When an isolated sheet of MoSeS (C2/m, #12) (1L) is calculated with PET-OMat-S+D3(BJ) (machine-learned potential), the ΔEf is -0.76 eV atom⁻¹.

When ZrTiCN (P4/mmm, #123) is calculated with r²SCAN, the ΔEf is -1.44 eV atom⁻¹.